Simulation summary

Formula & Symmetry & System & Method & Remark & Result \\
\hline
orthorhombic Hf$_4$Pt$_2$AlGa & Pmmm & periodic 2/2 multilayer & r²SCAN & - & DOS near E$_F$ (about ±0.4 eV) 0.789 states/eV per atom \\
orthorhombic Zr$_2$Mo & Fmmm & - & PBE & - & DOS near E$_F$ (about ±0.4 eV) 1.271 states/eV per atom \\
rock-salt cadmium(II) selenide & - & - & PBEsol & doubtful & DOS near E$_F$ (about ±0.4 eV) 0.188 states/eV per atom \\
tetragonal Fe$_2$PdNi & P4/mmm & - & WC & - & DOS near E$_F$ (about ±0.4 eV) 0.753 states/eV per atom; spin polarisation in the vicinity of the Fermi level -39.97 %; maximum site-projected spin moment 2.773 μ_B \\
tetragonal HfTiV$_2$C$_2$N$_2$ & P4/mmm & periodic 2/2 multilayer & PBEsol & - & DOS near E$_F$ (about ±0.4 eV) 0.584 states/eV per atom \\
tetragonal CoNiCu$_2$Al$_4$ & P4/mmm & periodic 2/2 multilayer & PBE & doubtful & DOS near E$_F$ (about ±0.4 eV) 0.309 states/eV per atom; maximum site-projected spin moment 0.532 μ_B \\
monoclinic TaNbW$_2$S$_4$Se$_4$ & Pm & periodic 1/1 multilayer & rev-vdW-DF2 & - & DOS near E$_F$ (about ±0.4 eV) 0.432 states/eV per atom \\
orthorhombic W$_2$VCrN$_4$ & Pmm2 & periodic 2/2 multilayer & PBE & - & DOS near E$_F$ (about ±0.4 eV) 0.551 states/eV per atom \\
trigonal GaAlSiO & P3m1 & - & PW91 & - & DOS near E$_F$ (about ±0.4 eV) 0.362 states/eV per atom \\
Hf2CN & P4/nmm & 4 + 4 superlattice & PBE & - & DOS near E$_F$ (about ±0.4 eV) 0.198 states/eV per atom \\
orthorhombic PbSiCSn & Pmn2$_1$ & - & PBEsol+SOC & - & DOS near E$_F$ (about ±0.4 eV) 0.345 states/eV per atom \\
hexagonal LaCuSn & P6$_3$/mmc & - & PBE & doubtful: the average over energy may be far from the value at the Fermi level itself, and can even change the other way & DOS near E$_F$ (about ±0.4 eV) 0.495 states/eV per atom \\
tetragonal Zr$_2$AlAsTe$_2$ & P-4m2 & - & PBEsol & - & DOS near E$_F$ (about ±0.4 eV) 0.226 states/eV per atom \\
tetragonal LaSiGe & I-4m2 & periodic 1/1 multilayer & PBE & - & DOS near E$_F$ (about ±0.4 eV) 0.468 states/eV per atom \\
monoclinic HfZrTi$_2$Si$_4$ & Pm & periodic 1/1 multilayer & PBE & - & DOS near E$_F$ (about ±0.4 eV) 0.376 states/eV per atom \\
trigonal Hf$_2$Zr$_2$NbVN$_6$ & P3m1 & periodic 2/2 multilayer & PBE & - & DOS near E$_F$ (about ±0.4 eV) 0.457 states/eV per atom; spin polarisation in the vicinity of the Fermi level 11.36 %; maximum site-projected spin moment 0.364 μ_B \\
tetragonal Be$_8$Cu$_2$MgCd & P-4m2 & periodic 1/1 multilayer & PW91 & doubtful & DOS near E$_F$ (about ±0.4 eV) 0.189 states/eV per atom \\
orthorhombic ZrTaSi$_2$ & Pmn2$_1$ & - & AM05 & - & DOS near E$_F$ (about ±0.4 eV) 0.449 states/eV per atom \\
PdIr & P-3m1 & 2 + 2 superlattice & PBE & - & DOS near E$_F$ (about ±0.4 eV) 1.454 states/eV per atom \\
orthorhombic Au$_2$AgIn & Pmm2 & - & r²SCAN & - & DOS near E$_F$ (about ±0.4 eV) 0.247 states/eV per atom \\
hexagonal TaWS$_4$ & P-6m2 & - & r2SCAN+rVV10 & - & DOS near E$_F$ (about ±0.4 eV) 0.316 states/eV per atom \\
HfCo2 & Fd-3m & - & TPSS & - & DOS near E$_F$ (about ±0.4 eV) 1.295 states/eV per atom \\
orthorhombic ZrMoGe$_2$Si$_2$ & Amm2 & - & PBE+SOC & - & DOS near E$_F$ (about ±0.4 eV) 0.410 states/eV per atom \\
monoclinic Zr$_2$TaTiSi$_4$ & Pm & periodic 1/1 multilayer & PBEsol & - & DOS near E$_F$ (about ±0.4 eV) 0.395 states/eV per atom \\